First-principles data

Formula	Space group	Case	Method	Surface energy [J/m²]
CsCdAs(100) surface	P4/nmm	6.9 Å slab	r2SCAN+rVV10	0.50